First-principles data

- In-Ga-Zn oxide (amorphous, 2:1:2 metal atomic ratio), Zn atom (bonded to 4 O; 3.71 Å from the defect) at an O vacancy holding one H (charge +1; as H on metal; the missing O was bonded to 3 In and 1 Zn; nearest metals In at 1.8 Å, Zn at 2.0 Å, In at 2.2 Å, Ga at 3.5 Å and Zn at 3.7 Å): HSE06 on r²SCAN geometries (remark: such values missed their lab check; a learned potential made the glass; includes a lasting rearrangement of the glass) ⁶⁷Zn NQCC (C_Q) 25.0 MHz
- amorphous gallium zinc oxide with an atomic Ga:Zn ratio of 1:5, Zn atom (with a share of the trapped electrons; neighbours O at 1.99, 2.15 and 2.16 Å; nearest metal Zn at 2.76 Å; 1.79 Å from the defect) at an O vacancy (charge 0; the missing O was bonded to 4 Zn; nearest metals Zn at 1.5 Å, Zn at 1.8 Å, Zn at 1.9 Å, Zn at 2.5 Å and Zn at 3.3 Å): r2SCAN (remark: such values missed their lab check; a learned potential made the glass) ⁶⁷Zn NQCC (C_Q) 18.7 MHz, EFG asymmetry parameter η 0.73
- amorphous indium zinc oxide with an atomic In:Zn ratio of 1:2, Zn atom (bonded to 4 O; 2.93 Å from the defect) at interstitial H (charge -1; as H on metal; nearest metals Zn at 1.7 Å, In at 2.0 Å, Zn at 2.7 Å, In at 2.8 Å and Zn at 2.9 Å): HSE06 on r²SCAN geometries (remark: such values missed their lab check; a learned potential made the glass; usually not the lowest form at this charge; includes a lasting rearrangement of the glass) ⁶⁷Zn NQCC (C_Q) -22.0 MHz
- amorphous indium zinc oxide with an atomic In:Zn ratio of 2:1, Zn atom (bonded to 4 O; 3.19 Å from the defect) at an O vacancy with one H 4.4 Å away (charge -1; as H on metal; the missing O was bonded to 2 In and 2 Zn; the metals nearest to the vacant site are In at 1.8 Å, In at 2.0 Å, Zn at 2.2 Å, Zn at 3.2 Å and In at 3.5 Å): r2SCAN (remark: such values missed their lab check; a learned potential made the glass; the structure isn't a minimum in HSE06; it may ionize in a larger cell; metals trap two of the electrons, and in HSE06 such forms are almost never as stable as charge +1) ⁶⁷Zn NQCC (C_Q) 8.3 MHz, EFG asymmetry parameter η 0.35
- amorphous In-Ga-Zn oxide (In:Ga:Zn = 3:2:1), Zn atom (bonded to 4 O; 3.69 Å from the defect) at an O vacancy (charge +2; the missing O was bonded to 1 In and 2 Ga; nearest metals Ga at 1.9 Å, Ga at 2.1 Å, In at 2.1 Å, In at 3.3 Å and Ga at 3.5 Å): r2SCAN (remark: such values missed their lab check; a learned potential made the glass; includes a lasting rearrangement of the glass) ⁶⁷Zn NQCC (C_Q) 28.3 MHz, EFG asymmetry parameter η 0.51
- amorphous indium zinc oxide with an atomic In:Zn ratio of 1:5, Zn atom (bonded to 4 O; 3.62 Å from the defect) at an O vacancy with one H 4.0 Å away (charge -1; as H on metal; the missing O was bonded to 4 Zn; the metals nearest to the vacant site are In at 1.9 Å, Zn at 2.0 Å, Zn at 2.0 Å, Zn at 2.0 Å and In at 3.2 Å): HSE06 on r²SCAN geometries (remark: such values missed their lab check; a learned potential made the glass; it may ionize in a larger cell; metals trap two of the electrons, and in HSE06 such forms are almost never as stable as charge +1) ⁶⁷Zn NQCC (C_Q) -11.5 MHz
- amorphous In-Ga-Zn oxide (In:Ga:Zn = 1:4:1), Zn atom (neighbours O at 1.92, 1.99 and 2.00 Å; H at 1.78 Å; nearest metal In at 2.90 Å; 1.78 Å from the defect) at interstitial H (charge -1; as H on metal; nearest metals Zn at 1.8 Å, In at 1.9 Å, Ga at 2.9 Å, Zn at 2.9 Å and In at 3.1 Å): r2SCAN (remark: such values missed their lab check; a learned potential made the glass; usually not the lowest form at this charge) ⁶⁷Zn NQCC (C_Q) 30.3 MHz, EFG asymmetry parameter η 0.28
- amorphous gallium zinc oxide with an atomic Ga:Zn ratio of 1:1, Zn atom (bonded to 5 O; to 4 O without the defect; 2.47 Å from the defect) at an O vacancy (charge +2; the missing O was bonded to 1 Ga and 2 Zn; nearest metals Zn at 2.5 Å, Zn at 2.5 Å, Ga at 2.8 Å, Ga at 3.1 Å and Ga at 3.4 Å): LAK on r²SCAN geometries (remark: such values missed their lab check; a learned potential made the glass; includes a lasting rearrangement of the glass) ⁶⁷Zn NQCC (C_Q) 34.7 MHz
- In-Ga-Zn oxide (amorphous, 2:1:3 metal atomic ratio), Zn atom (bonded to 4 O at 1.94 to 2.02 Å), defect-free, quenched sample 3: r²SCAN with semicore states (remark: such values missed their lab check; a learned potential made the glass) ⁶⁷Zn NQCC (C_Q) 22.4 MHz
- In-Ga-Zn oxide (amorphous, 1:1:2 metal atomic ratio), Zn atom (neighbours O at 1.92, 2.00 and 2.05 Å; H at 1.69 Å; nearest metal Zn at 3.03 Å; 1.69 Å from the defect) at an O vacancy holding one H (charge +1; as H on metal; the missing O was bonded to 1 Ga and 3 Zn; nearest metals Zn at 1.8 Å, Zn at 1.8 Å, Zn at 2.2 Å, Ga at 2.7 Å and Zn at 3.3 Å): HSE06 on r²SCAN geometries (remark: such values missed their lab check; a learned potential made the glass; the sign means little, as η is near 1) ⁶⁷Zn NQCC (C_Q) -13.3 MHz, EFG asymmetry parameter η 0.97
- amorphous indium zinc oxide with an atomic In:Zn ratio of 1:3, Zn atom (bonded to 5 O at 1.96 to 2.13 Å), defect-free, quenched sample 7: LAK on r²SCAN geometries (remark: such values missed their lab check; a learned potential made the glass; the sign means little, as η is near 1) ⁶⁷Zn NQCC (C_Q) 10.5 MHz
- In-Ga-Zn oxide (amorphous, 5:1:6 metal atomic ratio), Zn atom (bonded to 3 O; to 4 O without the defect; 1.85 Å from the defect) at an O vacancy with one H 2.7 Å away (charge -1; as H on metal; the missing O was bonded to 2 In and 2 Zn; the metals nearest to the vacant site are In at 1.7 Å, Zn at 1.9 Å, In at 2.0 Å, Zn at 2.7 Å and Ga at 3.6 Å): LAK on r²SCAN geometries (remark: such values missed their lab check; a learned potential made the glass; it may ionize in a larger cell; metals trap two of the electrons, and in HSE06 such forms are almost never as stable as charge +1) ⁶⁷Zn NQCC (C_Q) -19.8 MHz
- In-Ga-Zn oxide (amorphous, 1:2:1 metal atomic ratio), Zn atom (bonded to 4 O at 1.91 to 2.12 Å), defect-free, quenched sample 5: LAK on r²SCAN geometries (remark: such values missed their lab check; a learned potential made the glass; the sign means little, as η is near 1) ⁶⁷Zn NQCC (C_Q) 20.5 MHz
- amorphous gallium zinc oxide with an atomic Ga:Zn ratio of 1:2, Zn atom (bonded to 4 O; 2.55 Å from the defect) at interstitial H (charge +1; as a hydroxyl; nearest metals Ga at 2.4 Å, Zn at 2.5 Å, Zn at 2.5 Å, Zn at 2.7 Å and Zn at 2.7 Å): r2SCAN (remark: such values missed their lab check; a learned potential made the glass; includes a lasting rearrangement of the glass) ⁶⁷Zn NQCC (C_Q) 24.2 MHz, EFG asymmetry parameter η 0.23
- amorphous InGaZnO4 with a low mass density of 5.53 g cm⁻³, Zn atom (bonded to 3 O; to 4 O without the defect; 1.69 Å from the defect) at an O vacancy with one H 2.7 Å away (charge -1; as H on metal; the missing O was bonded to 2 In and 1 Zn; the metals nearest to the vacant site are Zn at 1.7 Å, In at 1.7 Å, In at 2.3 Å, Zn at 3.2 Å and In at 3.3 Å): LAK on r²SCAN geometries (remark: such values missed their lab check; a learned potential made the glass; metals trap two of the electrons, and in HSE06 such forms are almost never as stable as charge +1; the sign means little, as η is near 1) ⁶⁷Zn NQCC (C_Q) 10.8 MHz
- In-Ga-Zn oxide (amorphous, 4:1:1 metal atomic ratio), Zn atom (bonded to 4 O; 3.80 Å from the defect) at an O vacancy with one H 3.2 Å away (charge -1; as H on metal; the missing O was bonded to 2 In, 1 Ga and 1 Zn; the metals nearest to the vacant site are Ga at 1.5 Å, In at 1.9 Å, In at 2.1 Å, Ga at 3.7 Å and In at 3.8 Å): LAK on r²SCAN geometries (remark: such values missed their lab check; a learned potential made the glass; it may ionize in a larger cell; metals trap two of the electrons, and in HSE06 such forms are almost never as stable as charge +1; includes a lasting rearrangement of the glass) ⁶⁷Zn NQCC (C_Q) 18.9 MHz
- In-Ga-Zn oxide (amorphous, 1:3:6 metal atomic ratio), Zn atom (bonded to 4 O; 2.28 Å from the defect) at interstitial H (charge -1; as a hydroxyl; nearest metals Zn at 2.3 Å, Zn at 2.3 Å, Zn at 2.6 Å, Zn at 2.7 Å and In at 2.8 Å): r2SCAN (remark: such values missed their lab check; a learned potential made the glass; metals trap two of the electrons, and in HSE06 such forms are almost never as stable as charge +1) ⁶⁷Zn NQCC (C_Q) 23.7 MHz, EFG asymmetry parameter η 0.61
- In-Ga-Zn oxide (amorphous, 1:3:2 metal atomic ratio), Zn atom (bonded to 4 O; 3.76 Å from the defect) at an O vacancy (charge +2; the missing O was bonded to 2 Ga and 1 Zn; nearest metals Ga at 2.0 Å, Zn at 2.2 Å, Ga at 2.2 Å, Ga at 2.9 Å and Ga at 2.9 Å): r2SCAN (remark: such values missed their lab check; a learned potential made the glass; the sign means little, as η is near 1) ⁶⁷Zn NQCC (C_Q) -28.0 MHz, EFG asymmetry parameter η 0.90
- amorphous gallium zinc oxide with an atomic Ga:Zn ratio of 2:1, Zn atom (bonded to 5 O; to 4 O without the defect; 3.58 Å from the defect) at an O vacancy holding two H (charge 0; as two H on metals; the missing O was bonded to 2 Ga and 1 Zn; nearest metals Ga at 1.7 Å, Zn at 1.8 Å, Ga at 2.1 Å, Ga at 3.0 Å and Ga at 3.3 Å): r2SCAN (remark: such values missed their lab check; a learned potential made the glass) ⁶⁷Zn NQCC (C_Q) 15.2 MHz, EFG asymmetry parameter η 0.60
- In-Ga-Zn oxide (amorphous, 3:1:2 metal atomic ratio), Zn atom (neighbours O at 1.96, 1.98 and 2.00 Å; H at 1.64 Å; nearest metal Zn at 3.05 Å; 1.64 Å from the defect) at interstitial H (charge -1; as H on metal; nearest metals Zn at 1.6 Å, Zn at 1.8 Å, Zn at 3.0 Å, Zn at 3.6 Å and Ga at 3.7 Å): HSE06 on r²SCAN geometries (remark: such values missed their lab check; a learned potential made the glass; usually not the lowest form at this charge; includes a lasting rearrangement of the glass; the sign means little, as η is near 1) ⁶⁷Zn NQCC (C_Q) -19.8 MHz, EFG asymmetry parameter η 0.90
- In-Ga-Zn oxide (amorphous, 1:1:4 metal atomic ratio), Zn atom (bonded to 4 O; 3.49 Å from the defect) at an O vacancy with one H 4.2 Å away (charge -1; as H on metal; the missing O was bonded to 1 In and 3 Zn; the metals nearest to the vacant site are Ga at 1.5 Å, In at 1.8 Å, Zn at 2.5 Å, Zn at 2.6 Å and Zn at 3.3 Å): r2SCAN (remark: such values missed their lab check; a learned potential made the glass; metals trap two of the electrons, and in HSE06 such forms are almost never as stable as charge +1) ⁶⁷Zn NQCC (C_Q) 13.8 MHz, EFG asymmetry parameter η 0.40
- amorphous In-Ga-Zn oxide (In:Ga:Zn = 5:1:3), Zn atom (bonded to 4 O; 2.50 Å from the defect) at an O vacancy with one H 2.5 Å away (charge -1; as H on metal; the missing O was bonded to 3 In and 1 Zn; the metals nearest to the vacant site are In at 1.6 Å, In at 1.8 Å, Zn at 2.7 Å, In at 2.7 Å and In at 3.3 Å): r2SCAN (remark: such values missed their lab check; a learned potential made the glass; metals trap two of the electrons, and in HSE06 such forms are almost never as stable as charge +1) ⁶⁷Zn NQCC (C_Q) -36.0 MHz, EFG asymmetry parameter η 0.56